First-principles data

crystal	symmetry	functional	thermopower magnitude at an electron density of 10¹⁸ cm⁻³ from the same model [uV/K]	HSE06 electron DOS effective mass [m_0]
LuBiO3	R3c	PBEsol, with HSE06's band energies	510	2.03